rev-vdW-DF2 predicts that solid Zr(C12H17)(C7H7) (C12H17 has SMILES C=C[CH-]C1=CCC2CC1C2(C)C, C7H7 has SMILES C1=CC=C[CH-]C=C1) (molecular crystal, space group P212121, 4 formula units per primitive cell, an ordered model of a disordered crystal) has a ρ_calc of 1.477 g cm⁻³, a minimum cell length of 10.456 Å, a second-longest unit-cell edge of 10.861 Å and a maximum cell length of 13.611 Å.
r2SCAN+rVV10 on rescaled r2SCAN geometries gives the B–vacancy complex in hexagonal Ti (P63/mmc) (equilibrium vacancies, 1 bar B2H6 + 1 bar H2, compound formation excluded) (remark: not checked against measurements) a log10 of the equilibrium concentration of dissolved B in atoms per host atom at 100 °C of -2.2.